First-principles data

crystal, functional, remark, result
isolated Nb adatom on W(100), transition-state theory on RPBE with r2SCAN+rVV10's prefactor, "the same calculation in r2SCAN+rVV10 missed its lab check on barriers; the prefactor is assumed, and may be tenfold off", rate per path of exchange with a surface atom (25 °C) 8.3e-23 s⁻¹; rate per path of exchange with a surface atom (100 °C) 7.7e-16 s⁻¹; rate per path of exchange with a surface atom (250 °C) 6.8e-08 s⁻¹; rate per path of exchange with a surface atom (400 °C) 0.0017 s⁻¹
"lone W adatom on the Mg-alloyed Ru(0001) surface, with Mg in 25% of top-layer sites", transition-state theory on r2SCAN+rVV10 with PBEsol's prefactor, "not checked against measurements; the program warned about an electronic state; the slab's magnetism may be an artefact; the added element's arrangement is assumed; the prefactor is assumed, and may be tenfold off", rate per path of exchange with a surface atom (25 °C) 5.8e-37 s⁻¹; rate per path of exchange with a surface atom (100 °C) 3.7e-27 s⁻¹; rate per path of exchange with a surface atom (250 °C) 5.5e-16 s⁻¹; rate per path of exchange with a surface atom (400 °C) 8.5e-10 s⁻¹
isolated Pb adatom on Cu(110), transition-state theory on r2SCAN+rVV10, "this method missed its lab check on barriers; the prefactor is assumed, and may be tenfold off", rate per path of exchange with a surface atom (25 °C) 61000 s⁻¹; rate per path of exchange with a surface atom (100 °C) 1.7e+06 s⁻¹; rate per path of exchange with a surface atom (250 °C) 8e+07 s⁻¹; rate per path of exchange with a surface atom (400 °C) 6.6e+08 s⁻¹
isolated Zn adatom on Fe(100), transition-state theory on r2SCAN+rVV10 with RPBE's prefactor, "this method missed its lab check on barriers; the prefactor is assumed, and may be tenfold off", rate per path of exchange with a surface atom (25 °C) 0.010 s⁻¹; rate per path of exchange with a surface atom (100 °C) 9.9 s⁻¹; rate per path of exchange with a surface atom (250 °C) 26000 s⁻¹; rate per path of exchange with a surface atom (400 °C) 2e+06 s⁻¹
a single Zn adatom on Rh(110), transition-state theory on PBEsol, "the same calculation in r2SCAN+rVV10 missed its lab check on barriers; the prefactor is assumed, and may be tenfold off", rate per path of exchange with a surface atom (25 °C) 7.1e-05 s⁻¹; rate per path of exchange with a surface atom (100 °C) 0.15 s⁻¹; rate per path of exchange with a surface atom (250 °C) 870 s⁻¹; rate per path of exchange with a surface atom (400 °C) 110000 s⁻¹
a single Mo adatom on Al(111) under 1.5% of biaxial tension, transition-state theory on PBEsol with r2SCAN+rVV10's prefactor, "not checked against measurements; functionals disagree on its spin; the prefactor is assumed, and may be tenfold off", rate per path of exchange with a surface atom (25 °C) 2.7e+10 s⁻¹; rate per path of exchange with a surface atom (100 °C) 7.1e+10 s⁻¹
"lone Co adatom on the Au-alloyed Ta(110) surface, with Au in 25% of top-layer sites", transition-state theory on RPBE with r2SCAN+rVV10's prefactor, "not checked against measurements; the added element's arrangement is assumed; the prefactor is assumed, and may be tenfold off", rate per path of exchange with a surface atom (25 °C) 1200 s⁻¹; rate per path of exchange with a surface atom (100 °C) 95000 s⁻¹; rate per path of exchange with a surface atom (250 °C) 1.4e+07 s⁻¹; rate per path of exchange with a surface atom (400 °C) 2.3e+08 s⁻¹